Relaxed structures from a DFT study of these cases:
- an O vacancy with added S near the interface of amorphous La2O3 on amorphous SiO2
- an O vacancy near the interface of amorphous La2O3 on amorphous SiO2

They can include metastable forms and reference structures, such as a clean host or a free molecule. Learned potentials proposed many of the starting structures, and made any amorphous part.

A periodic cell (La36O123SSi35, charge -1, net moment 1 μB), relaxed in HSE06:
195
Lattice="11 0 0 0 11 0 0 0 26.0342" pbc="T T T"
Si 1.413 3.854 0.077
O 5.633 8.137 0.188
O 0.975 8.209 0.266
O 7.415 10.77 0.445
La 1.31 0.821 0.484
O 9.96 0.369 0.84
La 8.775 2.997 0.792
O 0.164 3.21 0.879
O 2.771 3.319 0.863
La 10.404 6.459 0.899
O 3.037 10.445 1.014
La 2.894 7.194 1.357
O 6.199 3.353 1.521
O 8.947 4.896 2.232
O 5.425 10.786 2.278
O 9.384 8.124 2.438
La 7.204 9.055 2.39
O 1.059 6.258 2.549
La 6.595 5.435 2.76
O 1.243 0.684 2.894
O 8.671 2.006 2.873
O 4.21 5.808 2.861
La 2.758 4.104 3.315
O 3.113 8.45 3.261
La 6.459 1.625 3.424
La 3.283 10.7 3.371
La 10.068 10.952 3.363
O 6.43 7.544 3.976
O 7.806 10.347 4.171
O 3.788 2.242 4.25
La 9.581 3.808 4.279
La 10.881 7.308 4.299
O 6.924 4.096 4.413
O 0.977 3.95 4.806
La 4.063 7.241 4.929
O 10.356 1.578 5.061
O 10.564 9.408 5.151
O 9.595 5.795 5.544
La 1.599 1.745 5.561
O 3.659 5.017 5.579
O 6.658 1.665 5.669
O 2.607 10.66 5.772
O 1.721 7.332 5.912
La 7.5 8.505 5.979
La 5.407 3.536 6.19
La 8.645 0.934 6.482
O 5.332 8.179 6.756
La 1.645 5.163 6.887
La 1.186 9.384 6.96
O 7.406 10.309 7.525
O 1.629 2.736 7.673
O 8.962 2.91 7.749
O 8.666 7.801 7.844
O 6.397 4.916 7.942
La 8.929 5.533 7.869
La 5.039 10.272 8.121
O 10.503 10.967 8.083
O 5.078 2.164 8.178
O 0.12 5.833 8.511
O 2.889 9.432 8.618
O 3.088 5.22 8.851
La 5.082 6.602 8.94
La 10.816 2.089 9.255
La 7.133 2.884 9.288
La 8.954 9.589 9.268
La 3.261 2.832 9.366
O 6.055 8.686 9.491
O 8.389 4.701 10.118
O 8.77 1.31 10.238
O 1.726 1.167 10.498
La 1.119 6.051 10.483
O 1.019 3.736 10.672
O 10.947 8.68 10.653
La 2.156 9.777 10.735
S 4.832 0.216 10.957
O 5.88 6.461 11.211
O 2.992 7.436 11.226
O 3.991 3.751 11.608
O 8.28 9.753 11.598
O 6.544 2.816 11.67
La 6.154 8.819 11.677
La 7.819 5.249 12.155
La 8.219 1.087 12.347
La 1.814 2.596 12.397
Si 5.262 3.304 12.519
O 10.585 6.281 12.685
La 4.058 6.174 12.787
La 10.063 8.723 12.777
O 10.918 1.538 13.071
O 1.343 9.69 13.112
O 1.813 4.99 13.244
O 8.714 3.315 13.333
O 5.752 4.586 13.359
O 8.001 7.478 13.387
O 4.575 2.217 13.562
Si 0.467 5.622 13.866
O 5.505 7.769 13.96
O 9.451 10.737 14.107
O 3.333 0.078 14.253
Si 10.548 0.847 14.483
Si 1.965 10.205 14.481
Si 6.971 7.711 14.613
O 6.07 0.332 14.654
Si 4.569 1.05 14.675
O 10.616 4.543 14.739
Si 9.365 3.498 14.776
O 0.886 6.831 14.945
O 0.881 0.194 15.216
O 9.9 2.078 15.385
O 3.45 6.368 15.446
O 2.423 8.919 15.376
O 7.33 9.123 15.372
O 8.193 4.112 15.743
O 7.245 6.601 15.776
Si 2.157 7.383 15.761
Si 6.713 10.486 15.915
O 5.571 4.712 16.275
Si 7.155 5.138 16.421
Si 4.17 5.423 16.607
O 7.804 0.359 16.73
O 5.446 10.211 16.894
O 3.038 4.327 16.974
O 2.037 7.376 17.381
O 0.963 2.854 17.772
O 4.431 6.428 17.849
O 7.565 5.165 18.008
Si 8.281 1.144 18.053
O 9.887 1.312 18.168
O 7.57 2.589 18.188
Si 2.364 3.523 18.197
Si 3.296 7.444 18.41
Si 5.184 9.87 18.445
O 3.425 2.382 18.611
O 3.902 8.915 18.555
Si 10.745 2.536 18.791
O 9.759 3.822 18.917
Si 8.137 3.94 18.895
O 6.532 9.155 19.032
O 4.841 0.231 19.249
O 7.834 0.358 19.378
O 1.962 4.503 19.43
Si 3.783 1.321 19.772
O 2.837 6.926 19.839
Si 7.62 9.899 19.985
O 9.081 9.213 20.162
O 2.442 0.562 20.253
O 0.357 2.171 20.255
O 7.641 4.053 20.424
Si 2.521 5.52 20.55
O 4.429 2.183 20.98
Si 1.122 1.006 21.094
O 3.876 4.832 21.085
O 0.345 8.189 21.144
O 0.084 10.781 21.149
Si 10.279 9.396 21.265
O 6.862 10.069 21.384
O 1.511 5.933 21.754
Si 4.421 3.536 21.863
Si 7.476 3.813 22.005
Si 1.358 7.501 22.212
O 2.873 8.127 22.184
O 5.899 3.856 22.374
O 1.671 1.52 22.523
O 8.047 2.369 22.485
O 9.541 9.383 22.684
O 8.168 4.998 22.828
Si 6.35 10.062 22.879
O 4.787 9.699 23.052
O 3.514 3.324 23.179
Si 3.885 8.389 23.399
O 6.456 0.523 23.55
O 4.904 7.197 23.745
O 0.834 7.812 23.698
O 7.201 8.989 23.725
Si 2.503 2.163 23.772
Si 7.608 1.643 23.883
Si 8.789 8.685 23.905
O 9.041 7.114 23.982
Si 8.324 5.687 24.284
O 8.876 0.873 24.55
O 1.415 2.94 24.694
O 0.977 10.371 24.7
O 3.443 1.311 24.762
O 3.05 8.703 24.756
O 7.009 2.678 24.927
Si 1.354 8.858 24.893
O 6.88 6.016 24.972
Si 5.507 6.855 25.244
O 9.197 4.911 25.344
O 9.258 9.314 25.304
La 4.91 3.523 25.767
Si 8.878 10.816 25.837
O 1.399 5.422 25.928
O 4.534 5.788 25.945
La 4.914 10.52 26.012
